Computed values

crystal & system & method & remark & F 1s BE (vs. E_vac of the adsorbate-free surface, one-point calibration to experiment) [eV] \\
\hline
fluorinated m-HfO2(-111) at a coverage of 18.3 F atoms nm⁻² & F atom (bonded to Mo; F-Mo 1.81 Å) of intact adsorbed MoF6, surface coverage 0.76 nm⁻² & PBEsol ΔSCF on r2SCAN+rVV10 geometries & its lab check passed, but had no case like this; the surface is metastable, as it has a lower form; a bond of the surface opens; less sure, as electrons probably drifted into a level that the hole pulls down & 693.42 \\
bare Si0.5Ge0.5(100), with buckled dimers (p(2×2)) & F atom (bonded to Ge of the surface) of reacted NF3 (split into FN (on Ge and Si), F (on Si) and F (on Ge)), coverage 0.82 per nm² & PBEsol ΔSCF on r2SCAN+rVV10 geometries & one random arrangement of the alloy; other products may be lower & 689.15 \\
C-type (bixbyite) In2O3(111) without adsorbates & F atom (in F5Mo; bonded to Mo, and to In of the surface; F-Mo 1.93 Å, F-surface In 2.30 Å; one of 2 alike) of reacted MoF6 (split into F5MoO (with O from the slab, on In) and F (on In)), surface coverage 0.56 nm⁻² & PBEsol ΔSCF on r2SCAN+rVV10 geometries & its lab check passed, but had no case like this; other products may be lower; less sure, as electrons probably drifted into a level that the hole pulls down & 691.03 \\
bare monoclinic ZrO2(-111) & F atom (in CF; bonded to C) of reacted CF2 (split into CF (on O and Zr) and F (on Zr)), coverage 0.75 per nm² & r2SCAN ΔSCF on r2SCAN+rVV10 geometries & its lab check passed, but had no case like this; other products may be lower & 691.98 \\
pristine (0001) facet of β-phase Si3N4 & F atom (bonded to Si of the surface; F-surface Si 1.57 Å) of reacted MoF6 (split into F3Mo (on N) and 3 × F (on Si)), surface coverage 0.67 nm⁻² & r2SCAN ΔSCF on r2SCAN+rVV10 geometries & its lab check passed, but had no case like this; the surface is metastable, as it has a lower form; other products may be lower & 691.65 \\
bare GaN(10-10) & F atom (bonded to C; F-C 1.37 Å; one of 4 alike) of intact adsorbed hexafluorobutadiene, coverage 1.01 per nm² & r2SCAN ΔSCF on r2SCAN+rVV10 geometries & its lab check passed, but had no case like this & 691.16 \\
adsorbate-free wurtzite-type ZnO(10-10) & F atom (bonded to Zn of the surface) of reacted NF3 (split into FN (on O) and 2 × F (on Zn)), surface coverage 0.75 nm⁻² & PBEsol ΔSCF on r2SCAN+rVV10 geometries & its lab check passed, but had no case like this; other products may be lower; less sure, as electrons probably drifted into a level that the hole pulls down & 688.11 \\